Simulation summary

| crystal | case | functional | remark | result |
|---|---|---|---|---|
| H-covered Ge(111) with one adatom bound to each topmost Ge | etch step (*Ge)2GeCl2 + HCl(g) → (*Ge)GeCl3 + *GeH (HCl breaking the Ge-Ge back bond; once the site has reacted with 1 HCl), 1.25 nm² cell | r2SCAN+rVV10 | - | zero-point vibrational energy (ZPVE) correction to the barrier height from the adsorbed state -0.11 eV; ΔE_ZPE of the transition state vs. separated reactants -0.07 eV; ΔZPE_ads (before reaction) 0.04 eV; ZPE correction to ΔE_rxn (product relative to separated reactants) 0.04 eV |
| clean (11-20) surface of the 4H polytype of SiC | surface C atom (bonded to 3 Si, and to Si of the adsorbate; level with the adsorbate-free surface's top heavy atom) beside reacted SiH2Cl2 (split into ClH2Si (on C and Si) and Cl (on Si)), coverage 0.93 per nm² | r2SCAN+rVV10 | other products may be lower | min. C-Si bond distance 1.85 Å; maximum C–Si bond length 1.95 Å; interatomic distance of the C-Si bond (substrate to adsorbate) 1.83 Å |
| amorphous Ga-Zn oxide (Ga:Zn = 5:1) | O atom (bonded to 2 Ga and 1 Zn; 3.06 Å from the defect) at interstitial H (charge +1; as a hydroxyl; nearest metals Ga at 2.4 Å, Ga at 2.5 Å, Ga at 2.7 Å, Ga at 3.1 Å and Ga at 3.4 Å) | HSE06 on r2SCAN geometries | such values missed their lab check; a learned potential made the glass; includes a lasting rearrangement of the glass | ¹⁷O quadrupolar coupling constant C_Q 5.68 MHz |
| a-In–Ga–Zn–O with cation ratio In:Ga:Zn = 5:1:3 | In atom (bonded to 6 O; 3.63 Å from the defect) at an O vacancy with one H 3.0 Å away (charge -1; as H on metal; the missing O was bonded to 1 Ga and 2 Zn; the metals nearest to the vacant site are Ga at 1.6 Å, Zn at 1.7 Å, Zn at 2.0 Å, Zn at 3.0 Å and Zn at 3.2 Å) | r2SCAN | such values missed their lab check, which had only other elements; a learned potential made the glass; it may ionize in a larger cell; metals trap two of the electrons, and in HSE06 such forms are almost never as stable as charge +1; the sign means little, as η is near 1 | ¹¹⁵In quadrupole coupling C_Q (eQV_zz/h) 240 MHz; electric field gradient asymmetry parameter 0.98 |
| bare Cu2O(111) | reaction WF6 → WF5* + F* (dissociative adsorption), 1.24 nm² cell | RPBE//r2SCAN+rVV10 | not checked against measurements; this state isn't the lowest in HSE06 | energy of reaction from the separated reactants to the product, minimized over the sites tried -1.01 eV |
| a parallel bilayer of CdI2-type ZnBr2 on SnSe2 in AbC AbC stacking | sites lettered from the bottom, anions in capitals, strained to a common lattice | LDA | not checked against measurements | valence band edge referenced to the upper vacuum level -5.840 eV; conduction band minimum relative to the top vacuum level -5.190 eV |
| surface-hydroxylated α-Al2O3(0001) with bridge-bonded OH at an areal density of 15.3 nm⁻² | band of the bend of OH bonded to two Al (the 2nd highest in wavenumber of 4 such; 2 modes per cell) at the reacting site before the step Ru(chd)(CO)3 → Ru(chd)(CO)2* + CO (chd = 1,3-cyclohexadiene), 1.4 nm² cell | PBEsol | not checked against measurements | integrated IR absorption intensity per cell, polarised along the surface normal 8.2 km/mol |
| amorphous form of Ga2O3 | O atom (neighbours Ga at 1.83 Å (which has 4 O), Ga at 1.89 Å (6 O), Ga at 2.07 Å (5 O)), defect-free, quenched sample 7, 1 eV broadening, energy scale calibrated to ZnO's measured peak | LAK with a full core hole on r2SCAN geometries | not checked against measurements; a learned potential made the glass | O K-edge absorption cross section at the 1st of 3 peaks 1.12 Mb; O K-edge XANES peak height (absolute cross section, 2nd of 3 peaks) 1.02 Mb; absolute height of the 3rd of 3 oxygen K-edge absorption peaks 0.37 Mb |